DFT results

Task: estimate the HSE06@PBE result for a 2D sheet of InGaSSe (bilayer, parallel stacking, Se over Ga).
Answer: calculated band gap 1.9 eV

Task: estimate the HSE06@PBE result for Ca$_2$Mg$_2$As$_2$IBr (#25) (2/2 SL).
Answer: calculated band gap 1.7 eV

Task: estimate the BLYP result for In$_2$Al$_2$As$_2$BiSb (#25) (1/1 SL).
Answer: calculated band gap 0.0 eV

Q: What does HSE06@PBE give for a 2D sheet of InGaS$_2$ (2L, θ = 0°, S-over-hollow registry)?
A: The calculated band gap is 2.2 eV.

Task: estimate the HSE06 result for a 2D sheet of Bi$_2$Se$_3$ (parallel-stacked bilayer with Se directly above non-interfacial Se).
Answer: calculated band gap 0.9 eV

Q: What does rVV10 give for a 2D sheet of SnSb$_2$Te$_4$ (double layer, interlayer rotation 180°, Te over a subsurface Te site)?
A: The calculated band gap is 0.4 eV.

Task: estimate the rev-vdW-DF2 result for a 2D sheet of SnBiSbTe$_4$ (parallel-stacked bilayer with Te directly above non-interfacial Te).
Answer: calculated band gap 0.4 eV

Q: What does HSE06@PBE give for ordered Sn0.5Ge0.5Se0.25S0.25Te0.5 (Pm, #6) (2 + 2 superlattice)?
A: The calculated band gap is 0.8 eV.

Q: What does RPBE give for NiPtFe2 (P4/mmm) (1 + 1 superlattice)?
A: The calculated band gap is 0.0 eV.

Task: estimate the LDA+SOC result for ordered W0.5Mo0.5PSb0.5As0.5 (Cm, #8) (1 + 1 superlattice).
Answer: calculated band gap 0.0 eV

Q: What does PBE+D3(BJ) give for ZnCdC$_2$O$_6$ (#148) (1/1 SL)?
A: The calculated band gap is 3.4 eV.

Task: estimate the LDA result for ZrTiMo$_2$N$_4$ (#25) (2/2 SL).
Answer: calculated band gap 0.0 eV